SiMe3(NHSiMe3) adsorbed on α-quartz SiO2(0001) with 9.7 geminal silanols per nm², coverage 0.70 per nm², intact by rev-vdW-DF2//r2SCAN+rVV10 (remark: the same calculation in r2SCAN+rVV10 missed its lab check) → Ead (negative values indicate attraction to the surface) -0.67 eV